First-principles data

[transition-state theory on optB88-vdW//r2SCAN+rVV10] amorphous Al2O3 with 7.2 OH per nm², (diethylamino)trimethylsilane adsorbed, 1.11 nm² cell, gas at 10 Pa (remark: not checked against measurements; one patch of a glass that a learned potential made; the slab has a lower form): log10 of the equilibrium fractional coverage by the intact molecule, ignoring reactions (250 °C) = -3.3
[transition-state theory on HSE06-D3(BJ)//r2SCAN+rVV10] Cu₂O(100) with bridging OH at an areal density of 5.6/nm², standing in for copper's native oxide, H2O adsorbed on a full inhibitor layer of butylphosphonic acid (bound by BuPO3H2 + OH* → PC4H10O3* + H2O; 5.6 per nm²), 10 Pa gas pressure, 1.43 nm² cell (remark: r2SCAN+rVV10 missed its lab check on layers' densities and losses): log10 of the equilibrium fractional coverage by the intact molecule, ignoring reactions (250 °C) = -8.6
[transition-state theory on r2SCAN+rVV10] amorphous SiO₂ film surface with an areal OH density of 4.1/nm², H2O adsorbed on a full inhibitor layer of ethanol (bound by EtOH + OH* → C2H5O* + H2O; 3.4 per nm²), 10 Pa gas pressure, 1.45 nm² cell (remark: this method missed its lab check on layers' densities and losses; one patch of a glass that a learned potential made; the slab has a lower form): log10 of the equilibrium fractional coverage by the intact molecule, ignoring reactions (250 °C) = -6.9
[transition-state theory on rev-vdW-DF2//r2SCAN+rVV10] clean Ru(0001), tetrakis(dimethylamido)hafnium adsorbed on a full inhibitor layer of benzotriazole (bound by benzotriazole → C6H5N3*; 1.9 per nm²), 10 Pa gas pressure, 1.57 nm² cell (remark: not checked against measurements; with estimated vibrations): log10 of the equilibrium fractional coverage by the intact molecule, ignoring reactions (250 °C) = -9.3
[transition-state theory on rev-vdW-DF2//r2SCAN+rVV10] clean Mo(110), tetrakis(dimethylamido)hafnium adsorbed on a full inhibitor layer of butanal (bound by butanal → C4H7O* + ½ H2; 5.9 per nm²), 10 Pa gas pressure, 1.54 nm² cell (remark: not checked against measurements; with estimated vibrations): log10 of the equilibrium fractional coverage by the intact molecule, ignoring reactions (250 °C) = -11.1
[transition-state theory on optB88-vdW//r2SCAN+rVV10] clean W(110), H2 adsorbed on a full inhibitor layer of benzaldehyde (bound by benzaldehyde → C7H5O* + ½ H2; 2.0 per nm²), 10 Pa gas pressure, 1.48 nm² cell (remark: r2SCAN+rVV10 missed its lab check on layers' densities and losses): log10 of the equilibrium fractional coverage by the intact molecule, ignoring reactions (250 °C) = -8.6
[transition-state theory on r2SCAN+rVV10] pristine (100) surface of TiN, butyl(dimethylamino)dimethylsilane adsorbed, 10 Pa gas pressure, 1.16 nm² cell (remark: not checked against measurements; crowded by its periodic images): log10 of the equilibrium fractional coverage by the intact molecule, ignoring reactions (250 °C) = -2.3
[transition-state theory on r2SCAN+rVV10] clean Cu(111), SiH2I2 adsorbed on a full inhibitor layer of butanethiol (bound by BuSH → C4H9S* + ½ H2; 6.1 per nm²), less one molecule per cell,, 10 Pa gas pressure, 1.48 nm² cell (remark: not checked against measurements; with estimated vibrations): log10 of the equilibrium fractional coverage by the intact molecule, ignoring reactions (400 °C) = -7.5
[transition-state theory on HSE06-D3(BJ)//r2SCAN+rVV10] amorphous HfO2 with 6.7 OH per nm², (cyclopentadienyl)tris(dimethylamido)hafnium adsorbed on a full inhibitor layer of pivalic acid (bound by tBuCOOH + OH* → C5H9O2* + H2O; 3.3 per nm²), less one molecule per cell,, 1.19 nm² cell, gas at 10 Pa (remark: not checked against measurements; one patch of a glass that a learned potential made; with estimated vibrations): log10 of the equilibrium fractional coverage by the intact molecule, ignoring reactions (250 °C) = -4.9
[transition-state theory on optB88-vdW//r2SCAN+rVV10] clean (001) surface of C54-TiSi₂, tricarbonyl(trimethylenemethane)ruthenium adsorbed on a full inhibitor layer of (dimethylamino)trimethylsilane (bound by SiMe3(NMe2) → SiC3H9* + C2H6N*; 1.3 per nm²), 10 Pa gas pressure, 1.57 nm² cell (remark: not checked against measurements; the slab has a lower form; with estimated vibrations): log10 of the equilibrium fractional coverage by the intact molecule, ignoring reactions (250 °C) = -7.9
[transition-state theory on optB88-vdW//r2SCAN+rVV10] amorphous TiO₂ film surface with an areal OH density of 4.1/nm², trimethoxy(propyl)silane adsorbed, 10 Pa gas pressure, 1.46 nm² cell (remark: not checked against measurements; one patch of a glass that a learned potential made): log10 of the equilibrium fractional coverage by the intact molecule, ignoring reactions (250 °C) = -2.9
[transition-state theory on optB88-vdW//r2SCAN+rVV10] clean Pt(111), MoCl5 adsorbed on a full inhibitor layer of aniline (bound by aniline → aniline*; 1.8 per nm²), 10 Pa gas pressure, 1.67 nm² cell (remark: not checked against measurements; with estimated vibrations): log10 of the equilibrium fractional coverage by the intact molecule, ignoring reactions (400 °C) = 0.0
[transition-state theory on r2SCAN+rVV10] H-terminated Si₀.₅Ge₀.₅(100)-(2×1) (one H per dimer atom), SiH4 adsorbed, 10 Pa gas pressure, 1.22 nm² cell (remark: not checked against measurements; one random arrangement of the alloy): log10 of the equilibrium fractional coverage by the intact molecule, ignoring reactions (250 °C) = -8.2
[transition-state theory on rev-vdW-DF2//r2SCAN+rVV10] amorphous Si3N4 with 4.3 NH2 and 4.3 NH per nm², tricarbonyl(trimethylenemethane)ruthenium adsorbed on a full inhibitor layer of benzotriazole (bound by benzotriazole + NH2* → C6H4N3* + NH3; 3.4 per nm²), less one molecule per cell,, 1.16 nm² cell, gas at 10 Pa (remark: not checked against measurements; one patch of a glass that a learned potential made; the slab has a lower form; with estimated vibrations): log10 of the equilibrium fractional coverage by the intact molecule, ignoring reactions (250 °C) = -8.6
[transition-state theory on HSE06-D3(BJ)//r2SCAN+rVV10] amorphous WO₃, OH coverage 4.1 nm⁻² (native WOx model), ethanol adsorbed, 10 Pa gas pressure, 1.46 nm² cell (remark: not checked against measurements; one patch of a glass that a learned potential made): log10 of the equilibrium fractional coverage by the intact molecule, ignoring reactions (250 °C) = -6.1
[transition-state theory on ωB97M-V//r2SCAN+rVV10] hydroxylated ZrO₂(1̄11) in the monoclinic phase, with 4.5 bridging OH/nm², HfCl4 adsorbed on a full inhibitor layer of butanethiol (bound by BuSH + OH* → C4H9S* + H2O; 3.0 per nm²), less one molecule per cell,, 10 Pa gas pressure, 1.33 nm² cell (remark: not checked against measurements; with estimated vibrations): log10 of the equilibrium fractional coverage by the intact molecule, ignoring reactions (250 °C) = 0.0